## Na4SiCS6 (C2)
GGA-PBEsol results
remark: doubtful
hole mass (harmonic mean over directions): 1.576 m_e

## Sn₄La₂LiNaO₁₂ (Pm, monoclinic)
PBEsol+U results
hole mass (harmonic mean over directions): 2.646 m_e

## SrBa₃Te₄ (Pm-3m, cubic), -1% uniaxial strain along [110]
DFT-LDA results
hole mass (harmonic mean over directions): 0.318 m_e
energy relative to the unstrained cell: 0.488 meV/atom
uniaxial stress, positive in tension: -0.397 GPa

## MgO (P42/mnm)
GGA-PBEsol results
hole mass (harmonic mean over directions): 1.937 m_e

## hexagonal BN, +0.8% uniaxial strain along [11-20]
SCAN results
remark: doubtful
hole mass (harmonic mean over directions): 0.974 m_e

## Al₅P₂As₂Sb (I-4m2, tetragonal)
SCAN results
remark: doubtful
hole mass (harmonic mean over directions): 0.416 m_e

## AlScN₂ (R-3m, rhombohedral), +3.6% biaxial strain in the (10-10) plane
GGA-PBE results
hole mass (harmonic mean over directions): 0.476 m_e
energy relative to the unstrained cell: 35.41 meV/atom
mean in-plane stress, positive in tension: 14.63 GPa

## Al₃InZn₂O₈ (Cm, monoclinic), +1% uniaxial strain along [100]
GGA-PBE results
remark: doubtful
hole mass (harmonic mean over directions): 2.000 m_e

## NbBiO₄ (Cmmm, orthorhombic)
GGA-PBE results
hole mass (harmonic mean over directions): 0.372 m_e
shear modulus (Hill average): 53.80 GPa
Young's modulus (Hill average): 143.9 GPa
Poisson's ratio (Hill average): 0.337
longitudinal speed of sound in a polycrystal: 5.629 km/s

## Cd₅S₄Se (R3m, rhombohedral)
GGA-PBE results
hole mass (harmonic mean over directions): 0.344 m_e

## SnSi₂O₆ (C222, orthorhombic)
r²SCAN results
hole mass (harmonic mean over directions): 1.959 m_e

## VTa₃S₁₀ (Amm2, orthorhombic)
r²SCAN results
remark: doubtful
hole mass (harmonic mean over directions): 0.778 m_e

## Al₂Ga₂GeO₈ (C2/m, monoclinic)
GGA-PBE results
hole mass (harmonic mean over directions): 3.391 m_e

## Sn₂CaSrO₆ (I-42m, tetragonal)
mBJ results
remark: doubtful
hole mass (harmonic mean over directions): 1.868 m_e

## cubic ScKRb₂F₆
GGA-PBEsol results
remark: doubtful
hole mass (harmonic mean over directions): 5.622 m_e

## CdSe₂O₅ (C2/c, monoclinic)
DFT-LDA results
hole mass (harmonic mean over directions): 1.686 m_e

## In₂Ba₃O₆ (I4/mmm, tetragonal), -2.4% biaxial strain in the (100) plane
GGA-PBEsol results
remark: doubtful
hole mass (harmonic mean over directions): 0.957 m_e

## HfZr2TiO8 (Pm), +3% biaxial strain in the (001) plane
GGA-PBEsol results
hole mass (harmonic mean over directions): 2.507 m_e
energy relative to the unstrained cell: 10.48 meV/atom
mean in-plane stress, positive in tension: 2.908 GPa

## SnSiO₄ (F222, orthorhombic), -3% biaxial strain in the (001) plane, other dimensions held
PBE+D3(BJ) results
remark: doubtful
hole mass (harmonic mean over directions): 1.599 m_e

## cubic perovskite CsCaF3 (Pm-3m)
GLLB-SC results
remark: doubtful
hole mass (harmonic mean over directions): 2.286 m_e

## SnSi₃C₄ (P-43m, cubic), -1% biaxial strain in the (111) plane
mBJ+SOC results
hole mass (harmonic mean over directions): 0.782 m_e

## tetragonal WMgSr₂O₆, -2% biaxial strain in the (001) plane
revPBE+SOC results
remark: doubtful
hole mass (harmonic mean over directions): 2.511 m_e

## AlInCdO₄ (R3m, rhombohedral), -1% uniaxial strain along [11-20]
PBEsol+D3 results
remark: doubtful: the differences between the cells may be largely numerical noise or rounding
hole mass (harmonic mean over directions): 2.686 m_e

## 6H-ZnSe (P6₃mc, hexagonal), +1.5% uniaxial strain along [1-100]
r²SCAN results
hole mass (harmonic mean over directions): 0.306 m_e
expt.: unstrained ZnSe (phase not stated): hole mass = 0.6 m_e (300 K, zincblende and wurtzite not distinguished)